First-principles data

| formula | symmetry | theory | remark | ω_max(Γ) [cm-1] |
|---|---|---|---|---|
| delta-TiH2 | Fm-3m | DFT-r2SCAN | doubtful: the cells may differ in a second way, such as a distortion that only some of them made, so their differences needn't come from the stated change; without LO-TO splitting | 1323 |
| Ga2 Mg1 N4 Sn1 | Pmm2 | DFT-PBEsol | without LO-TO splitting | 677 |
| Ag1 B1 Se2 | C2/c | DFT-PBEsol | without LO-TO splitting | 695 |
| Cd1 Cs1 F5 Na2 | Immm | PET-MAD-S 1.6 (machine-learned potential) | without LO-TO splitting | 460 |
| Cd2 Mg2 S3 Te1 | R3m | MACE-MPA-0+D3(BJ) (machine-learned potential) | without LO-TO splitting | 349 |
| As2 Bi1 La4 Te1 | P2/m | DFT-HSE06 | without LO-TO splitting | 163 |
| Co5 Cu1 | Cmmm | DFT-PBEsol | without LO-TO splitting | 273 |
| Mn2 Se3 | P21/m | MACE-MPA-0 (machine-learned potential) | without LO-TO splitting | 220 |
| Hf1 Sb2 | Pnma | MACE-MPA-0 (machine-learned potential) | without LO-TO splitting | 173 |
| Ge1 Ru2 | P-62m | DFT-PBEsol | without LO-TO splitting | 331 |
| Ge2 Mg1 Ni1 | Cmcm | MACE-MPA-0 (machine-learned potential) | without LO-TO splitting | 265 |
| Nb1 Ta2 W8 | C2/m | DFT-PBEsol | without LO-TO splitting | 254 |